With r²SCAN, we obtain for RbAgCuVS₄ (space group Ama2, #40) a magnetization M of 0.0 μ_B/atom.

With PBEsol, we obtain for NbMo₆S₈ (space group P1, #1) a magnetization M of 0.0 μ_B/atom.

With r²SCAN, we obtain for KCuIr₂S₄ (space group P3̄m1, #164) a magnetization M of 0.0 μ_B/atom.

With SCAN, we obtain for Be₂Si₂C₃ (space group P4̄m2, #115) a magnetization M of 0.0 μ_B/atom.